Calculated properties

LAK gives bcc Ta a net spin moment of 0.00 μB per atom.
vdW-DF3-opt2 predicts that Fe<sub>2</sub>B<sub>2</sub>O<sub>5</sub> [P-1] (remark: in its own antiferromagnetic order) has a net spin moment of 0.00 μB per atom.
DFT-PBEsol gives cubic VN a net spin moment of 0.00 μB per atom.
r²SCAN+rVV10 predicts that IrZr [Pm-3m] has a net spin moment of 0.00 μB per atom.
B3LYP gives BaFeF4 [Cmc21] (remark: in its own antiferromagnetic order) a net spin moment of 0.00 μB per atom.
rev-vdW-DF2 predicts that tetragonal CeC<sub>2</sub> [I4/mmm] has a net spin moment of 0.00 μB per atom.
rev-vdW-DF2 gives Ni2NbAl [Fm-3m] a net spin moment of 0.00 μB per atom.
DFT-PBEsol gives columbite Nb<sub>2</sub>CoO<sub>6</sub> a net spin moment of 0.33 μB per atom.